[HISS] V_O defect in the interface region of GeO2 on Ge(110), 0.3 Å into the amorphous GeO2 from interface 1, at a site bonded to 2 Ge, Fermi level at the VBM of Ge, against O2 molecules (remark: one site in one model; a charge may be bound only by the small cell; not checked against measurements): ΔH_f (q = -2) = 5.41 eV
[optB88-vdW//rev-vdW-DF2] BH2 adsorbed on Ru(10-15) precovered with 1.8 acac per nm², 1.69 nm² cell, acac: acetylacetonate (remark: the same calculation in rev-vdW-DF2 missed its lab check on clean surfaces): ΔE_form (ref. BH3(g) and H2(g)) = -2.69 eV